We ran HLE17 on cubic TiNiCuAl (F-43m) and found that its density of states within about 0.2 eV of the Fermi level is 0.488 states/eV per atom and its mean Fermi velocity is 3.014 10⁵ m/s.
When tetragonal TaW2Ti2 (I4/mmm) (in the TaW2Mo2 lattice) is calculated with PBEsol, the density of states within about 0.2 eV of the Fermi level is 1.295 states/eV per atom, the Drude plasma energy (mean over directions) is 5.783 eV, the Drude plasma energy (in the basal plane) is 6.377 eV, the Drude plasma energy (along c) is 4.360 eV, the resistivity times mean free path, ρλ (mean over directions) is 6.241 10⁻¹⁶ Ω m² and the resistivity times mean free path, ρλ (in the basal plane) is 5.120 10⁻¹⁶ Ω m².
When Nb3CN2 (Amm2) is calculated with PBEsol, the density of states within about 0.2 eV of the Fermi level is 0.260 states/eV per atom, the shear modulus (Hill average) is 161.6 GPa, the Young's modulus (Hill average) is 409.2 GPa, the Drude plasma energy (mean over directions) is 3.498 eV, the resistivity times mean free path, ρλ (mean over directions) is 19.85 10⁻¹⁶ Ω m² and the Poisson's ratio (Hill average) is 0.266.
We ran PBEsol on Y2ErAuZn2 (P-3m1) and found that its density of states within about 0.2 eV of the Fermi level is 1.489 states/eV per atom, its spin polarisation near the Fermi level is -57.29 % and its largest spin moment on one atom is 2.475 μB.
When tetragonal Ag5Y (P4/mmm) is calculated with PBEsol, the density of states within about 0.2 eV of the Fermi level is 0.384 states/eV per atom, the shear modulus (Hill average) is 19.39 GPa, the Young's modulus (Hill average) is 54.55 GPa, the elastic constant C11 is 99.63 GPa, the elastic constant C12 is 97.42 GPa and the elastic constant C13 is 90.25 GPa.
When orthorhombic NbW3 (Immm) (at 6 gigapascals) is calculated with r2SCAN+SOC, the density of states within about 0.2 eV of the Fermi level is 0.363 states/eV per atom and the mean Fermi velocity is 7.735 10⁵ m/s.
We ran HISS on ZrPt2Se4Te2 (P3m1) and found that its density of states within about 0.2 eV of the Fermi level is 0.091 states/eV per atom.
When Cu2Sb-type MnAlGe (P4/nmm) (at 5 GPa) is calculated with PBEsol, the density of states within about 0.2 eV of the Fermi level is 0.546 states/eV per atom, the spin polarisation near the Fermi level is -50.40 % and the largest spin moment on one atom is 1.762 μB. Measurements on MnAlGe (Cu2Sb type, P4/nmm) at ambient pressure find an ordered moment of 1.7 μB (for Mn, M(I) site).